DFT results

According to PET-OMat-S (machine-learned potential), monoclinic HgNa2SeSiTe3 (Cm) has an elastic Debye temperature θ_D of 135.8 K. At the BEEF-vdW level, monoclinic Al4HfN4Zr (P2/m) shows an elastic Debye temperature θ_D of 615.7 K. According to PBEsol, orthorhombic BaGaPtSn2 (Imm2) has an elastic Debye temperature θ_D of 202.5 K. At the PBEsol level, orthorhombic BiCuRb2 (Cmcm) shows an elastic Debye temperature θ_D of 110.8 K. According to PBEsol, rhombohedral Cd6S5Se (R3m) has an elastic Debye temperature θ_D of 211.6 K. According to HISS, tetragonal Ag2Cu2S4Ti (I-42m) has an elastic Debye temperature θ_D of 267.1 K. At the PET-MAD-S 1.6 (machine-learned potential) level, orthorhombic GaIn2P3 (Cmc21) shows an elastic Debye temperature θ_D of 325.6 K. According to PBEsol, monoclinic CScY (P2/m) has an elastic Debye temperature θ_D of 348.6 K. At the SOGGA level, monoclinic lead antimonate (Pb2Sb2O7) (C2/m) shows an elastic Debye temperature θ_D of 163.7 K. At the r²SCAN level, rhombohedral AlCdPS (R3m) shows an elastic Debye temperature θ_D of 350.8 K. At the PBEsol level, trigonal CdMg4O6Zn (P-3m1) shows an elastic Debye temperature θ_D of 640.2 K. According to PBEsol, cubic RuTiV2 (F-43m) has an elastic Debye temperature θ_D of 411.1 K. According to HSE06, tetragonal HfPdRh2 (P4/mmm) has an elastic Debye temperature θ_D of 392.3 K. According to PBEsol, TiIr2Au (P4/mmm) has an elastic Debye temperature θ_D of 379.8 K. At the PBEsol level, rhombohedral potassium hexafluoroiodate (KIF6) (R-3) shows an elastic Debye temperature θ_D of 166.2 K. At the r²SCAN level, tetragonal As2In4PSb (I-4) shows an elastic Debye temperature θ_D of 246.1 K. According to PBEsol, orthorhombic F4FeLi (Cmmm) has an elastic Debye temperature θ_D of 445.5 K. At the PBEsol level, monoclinic B3InN4 (Cm) shows an elastic Debye temperature θ_D of 802.7 K. According to PBEsol, PtCuZn (I4mm) has an elastic Debye temperature θ_D of 276.4 K. According to PBEsol, orthorhombic O4TiV2 (Imma) has an elastic Debye temperature θ_D of 435.2 K. At the r²SCAN level, monoclinic MgPbSSe5Sn4 (Pm) shows an elastic Debye temperature θ_D of 196.1 K. At the MACE-MPA-0 (machine-learned potential) level, tetragonal Bi2Ca2O2Sr3 (P-4m2) shows an elastic Debye temperature θ_D of 237.4 K. According to PBEsol, tetragonal AlGa2InSb4 (I-4) has an elastic Debye temperature θ_D of 242.8 K. At the PBEsol level, Mg2Ir3Zn3 (Amm2) shows an elastic Debye temperature θ_D of 319.5 K. At the PBEsol level, rhombohedral AlInN4Sc2 (R3m) shows an elastic Debye temperature θ_D of 738.4 K. At the GFN1-xTB (tight binding) level, orthorhombic ordered AlP0.8Sb0.2 (Imm2) shows an elastic Debye temperature θ_D of 408.3 K. At the PBEsol level, Na2HgGeSe4 (I-42m) shows an elastic Debye temperature θ_D of 165.7 K. At the PET-OMat-S (machine-learned potential) level, orthorhombic B4Co4Fe2NiPt (Amm2) shows an elastic Debye temperature θ_D of 473.0 K. At the PBEsol level, orthorhombic Rh2V (Cmcm) shows an elastic Debye temperature θ_D of 446.4 K. At the PBEsol level, Ba2Ca2BiTe2Br (I4/mmm) shows an elastic Debye temperature θ_D of 185.6 K. According to r²SCAN, orthorhombic InKSe (Cmcm) has an elastic Debye temperature θ_D of 196.9 K. According to PBEsol, tetragonal PtRh2Sn (P4/mmm) has an elastic Debye temperature θ_D of 357.3 K.